Si(100)-(2×1), with one H on each dimer atom, band of the symmetric C-H stretch of CH2 bonded to C and N (one mode per cell) at the reacting site after the step Si-H* + Hf(NEtMe)4 → Si-Hf(NEtMe)3* + HNEtMe, 1.2 nm² cell by rev-vdW-DF2 (remark: the product may have lower forms) => harmonic wavenumber 2820 cm-1
α-quartz SiO2(0001) with 9.7 geminal silanols per nm², band of the O-H stretch of hydrogen-bonded OH bonded to Si (the lower in wavenumber of 2 such; 7 modes per cell), 1.4 nm² cell by DFT (PBEsol) (remark: such values missed their lab check in r2SCAN+rVV10) => harmonic wavenumber (intensity-weighted mean) 3134 cm-1